We ran PBE on the (11$\bar{2}$0) surface plane of InGa$_{2}$AlAs$_{4}$ (space group R3m, No. 160) (film thickness 10.3 Å) and found that its EA is 4.1 eV.

When a silver dopant on a gold site in AuSb$_{2}$ (space group Pa$\bar{3}$, No. 205) (1 of 8 replaced) is calculated with LDA, the energy of substitution is 0.5 eV.

We ran r²SCAN on IrPt (space group P4/mmm, No. 123) and found that its c-axis resistivity–mean free path product is 3.654 10⁻¹⁶ Ω m².

We ran LDA on a neutral tin-on-titanium antisite in TiSnS$_{3}$Se (space group P3m1, No. 156) (24-atom supercell, referenced to the pure elements) (remark: doubtful: it includes the strain energy of another functional's geometry) and found that its formation energy is 3.1 eV.

When the (001) surface plane of rutile SnO$_{2}$ (space group P4$_{2}$/mnm, No. 136) (film thickness 8.0 Å) is calculated with LDA, the EA is 6.3 eV. As measured, SnO2 (P42/mnm) has an electron affinity of 4.8 eV.

We ran HSE06@PBE on the (110) surface plane of cubic CsI (film thickness 9.9 Å) and found that its EA is 1.4 eV. When CsI (Pm-3m) is measured, the electron affinity is 0.1 eV.

We ran rSCAN on a tantalum dopant on a hafnium site (next to 6 C) in Hf$_{4}$C$_{3}$N (space group Pm$\bar{3}$m, No. 221) (1 of 16 replaced) and found that its DOS near E$_{F}$ (about ±0.4 eV) is 0.180 states/eV per atom.

We ran PBEsol on the (010) surface of Sc4AlInN6 (space group C2/m) (14.0 Å film) and found that its EA is 2.9 eV.

When NiAs$_{2}$ (space group Fm$\bar{3}$m, No. 225) is calculated with PBEsol, the DOS near E$_{F}$ (about ±0.2 eV) is 0.297 states/eV per atom.

When a neutral hafnium vacancy (next to 1 S, 3 Se and 2 Te) in a sheet of Hf$_{3}$S$_{2}$Se$_{2}$Te$_{2}$ (27-site supercell) is calculated with r²SCAN, the DOS near E$_{F}$ (about ±0.4 eV) is 0.235 states/eV per atom.

We ran PET-OMat-S (machine-learned potential) on MgLaGa (space group P-62m) and found that its K$_{0}$ is 48 GPa.

When an atomically thin sheet of Zn$_{2}$PI (space group R3m, No. 160) (1-layer slab) is calculated with HSE06+D3(BJ) (remark: doubtful), the EA is 2.4 eV.

When an atomically thin sheet of HfZrSnSe$_{6}$ (space group Cm, No. 8) (1-layer slab) is calculated with LDA (remark: doubtful: it includes the strain energy of another functional's geometry), the formation energy from the elements is -1.0 eV/atom.

When the (100) surface plane of AgCuNiSn (space group Pmn2$_{1}$, No. 31) (film thickness 6.5 Å) is calculated with PBEsol, the specific surface energy is 1.2 J/m².

We ran PBEsol on the (110) surface plane of GdS (space group Fm$\bar{3}$m, No. 225) (film thickness 9.8 Å) (remark: not the ground state; doubtful) and found that its DOS near E$_{F}$ (about ±0.2 eV) is 1.175 states/eV per atom and its spin polarization near the Fermi level is -39.08 %.

When the (10$\bar{1}$0) surface plane of PbS (space group P6$_{3}$mc, No. 186) (film thickness 3.6 Å) is calculated with HSE06, the theoretical bandgap energy is 1.4 eV. Measurements on bulk PbS (NaCl type, Fm-3m) find a band gap of 0.42 eV.